Computed values

Mg1 O3 Sb1 (space group R3̄, No. 148) by DFT (r2SCAN) → ΔEf -1.95 eV atom⁻¹
Cd2 S5 Zn3 (space group R3m, No. 160) by DFT-PBEsol → ΔEf -0.73 eV atom⁻¹
C3 N6 Y2 (space group C2/m, No. 12) by WC → theoretical band gap Eg 2.26 eV
L13 Pt₃Cu by rSCAN → density of states within about 0.2 eV of the Fermi energy 0.798 states/eV per atom
brownmillerite Sr₂In₂O₅, -1.6% uniaxial strain parallel to [100] by hybrid DFT (HSE06) → theoretical band gap Eg 2.37 eV
Al1 Cu1 In1 Li1 Te4 (space group I4̄, No. 82), +1% uniaxial strain parallel to [110] by GLLB-SC → theoretical band gap Eg 2.30 eV
As1 In4 N2 P1 (space group P4̄2m, No. 111) by PET-OMAD-S (machine-learned potential) (remark: without LO-TO splitting) → maximum zone-center phonon frequency (no LO-TO splitting) 455 cm⁻¹
Al3 Co1 Ni1 Ru1 (space group P4mm, No. 99), -1% (001) biaxial strain by DFT (r2SCAN) (remark: doubtful) → ħω_p,c 3.448 eV
KNbO3 (space group P4mm), -2% uniaxial strain along [001] by hybrid DFT (HSE06) → theoretical minimum direct energy gap 3.849 eV
La2Al2Se (space group R-3m) by DFT-PBEsol → lowest optical phonon frequency at Γ (imaginary shown as negative) 103.5 cm⁻¹, phonon resistivity ρph perpendicular to c at room temperature 41.94 μΩ·cm, ρph(300 K) along c 42.39 μΩ·cm, λ 0.253, mean free path le of conduction electrons at room temperature 9.791 nm
Ir1 Mg1 Sc1 Sn1 (space group F4̄3m, No. 216) by revPBE0 → theoretical minimum direct energy gap 2.130 eV
Ga1 P1 Zr2 (space group Cmcm, No. 63) by DFT (r2SCAN) → a 3.858 Å, unit-cell edge length b 20.65 Å, lattice parameter c 3.808 Å, crystallographic density Dx 6.199 g/cm³, ⟨dNN⟩ 2.549 Å
Cu1 In1 Y1 (space group P6̄2m, No. 189) by hybrid DFT (HSE06) → ΔEf -0.52 eV atom⁻¹
MgRuGa (space group Pmmm) by hybrid DFT (HSE06) → theoretical band gap Eg 0.00 eV
L21 CrCo₂In by PBEsol+SOC → density of states within about 0.2 eV of the Fermi energy 1.184 states/eV per atom, maximum local spin moment 1.817 μ_B, largest single-atom μ_orb (magnitude) 0.017 μ_B
LiBrF4 (space group I-4) by DFT (r2SCAN) → volume per atom 15.1 Å³ per atom
Ca1 Ga3 Li1 Ru1 (space group R3m, No. 160), -1.5% (0001) biaxial strain by HISS+SOC → theoretical band gap Eg 0.00 eV
MgSc2Pd3 (space group P4/mmm), at 10 GPa by MACE-MPA-0 (machine-learned potential) (remark: without LO-TO splitting) → maximum zone-center phonon frequency (no LO-TO splitting) 314 cm⁻¹
Ba3 Se1 Te2 (space group P3̄m1, No. 164) by TASK → theoretical band gap Eg 2.93 eV
Au1 Sn1 (space group I4/mmm, No. 139) by vdW-DF3-opt2 (remark: doubtful) → ⟨vF⟩ 11.11 10⁵ m/s
F6 Sr1 Zn2 (space group C2/m, No. 12) by DFT (r2SCAN) → theoretical band gap Eg 5.18 eV
Ca1 Mg1 S3 Sr1 (space group C2/c, No. 15) by PBEsol+D3(BJ) → ΔEf -2.19 eV atom⁻¹
Ni1 Pd1 Ti4 (space group Cmmm, No. 65), cell parameters taken from Ti₄PdAu by DFT (r2SCAN) → ⟨dNN⟩ 2.776 Å, avg. NN distance at the Ni site (12 neighbors) 2.835 Å
Bi2 Se7 Sr2 (space group Imma, No. 74) by HISS → theoretical band gap Eg 0.00 eV
Bi1 I6 In1 K2 (space group R3, No. 146) by DFT (LDA) → average electron effective mass 0.30 m0
Al5 Ir4 W1 (space group P4/mmm, No. 123) by MACE-MPA-0 (machine-learned potential) → volume per atom 13.8 Å³ per atom
Ca2 Li1 O1 Sb1 (space group P4/mmm, No. 123) by hybrid DFT (HSE06) → ΔEf -1.80 eV atom⁻¹
Hf1 Mo4 Zr1 (space group F4̄3m, No. 216) by MACE-MPA-0 (machine-learned potential) → volume per atom 18.1 Å³ per atom
Al3 Ni1 Ru2 (space group Cmmm, No. 65), cell parameters taken from Ru₂PtAl₃ by DFT-PBEsol → bulk resistivity at room temperature 5.9 μΩ·cm
As7 Ga8 P1 (space group R3m, No. 160) by DFT (LDA) (remark: doubtful: it includes the strain energy of another functional's geometry) → ΔEf -0.34 eV atom⁻¹
Cd1 Mg2 O4 Zn1 (space group P4mm, No. 99), -4.5% (001) biaxial strain by MACE-MPA-0+D3(BJ) (machine-learned potential) → E(ε) − E(0) 15.33 meV atom⁻¹, mean in-plane stress (negative in compression) -4.651 GPa
MgCdSi2Sb2P2 (space group C2) by DFT-PBEsol (remark: doubtful) → low-frequency dielectric constant 15.4